With r²SCAN, we obtain for RhAl(110)/SiO2(0001) coincidence interface (α-quartz, O-terminated), Ru on Al site (on the most open Al position, 1 solute per 1.25 nm², 10:6 surface-cell ratio, 0° in-plane rotation, SiO2 under 0.9% and -1.1% strain) (remark: not checked against measurements; an idealized interface, with no sites tried inside the SiO2; the partner has distorted) a segregation energy from a substitutional site in bulk RhAl (negative if bound) of -0.09 eV.
Calculations on the Σ3 (112)[1-10] symmetric tilt CSL boundary in CsCl-type RhAl with Rh substituted by Ge (A = 0.87 nm² per solute) with GGA-PBEsol (remark: not checked against measurements) yield a segregation energy from a substitutional site in bulk RhAl (negative if bound) (most stable site) of -1.21 eV.